DFT results

orthorhombic HfNb$_2$B$_4$ [#71] was studied in r2SCAN, where its shear modulus of elasticity equals 225 GPa, its modulus of elasticity in tension equals 527 GPa, its Poisson ratio equals 0.17, its calculated density equals 8.99 g/cm³, its bulk modulus equals 267 GPa and its A^U equals 0.10.

Within r2SCAN, tetragonal Pd$_7$Bi$_2$SbAs$_2$ [#139] is found to have an occupation n_4p per As atom of 3.4 and an occupied As 4p band centre relative to E$_F$ of -3.88 eV.

Within r2SCAN + spin-orbit coupling, orthorhombic Tl$_2$PdBr$_3$Cl [#38] is found to have a r2SCAN E$_g$ w/ SOC of 0.70 eV.

Sr4PtN [C2/c] was studied in r2SCAN, where its formation energy from the elements equals -0.59 eV/atom.

Li4Ho3YS8 [R-3m] was studied in r2SCAN, where its E$_{hull}$ equals 0.0 meV/atom and its calculated density equals 4.46 g/cm³.

orthorhombic Ce$_3$GaS$_6$ [#36] was studied in r2SCAN, where its onset of opposite-spin states below the top of the valence band equals 1.54 eV and its conduction band edge splitting ΔE$_c$ between spin channels equals 0.35 eV.

Within r2SCAN+rVV10, rhombohedral PaHBr$_2$ [#160] is found to have a formation energy from the elements of -1.28 eV/atom.

Within r2SCAN+U+rVV10, trigonal Cs$_2$NaCrI$_6$ [#164] is found to have a modulus of the Cr atomic spin moment with SO coupling of 3.25 μ_B.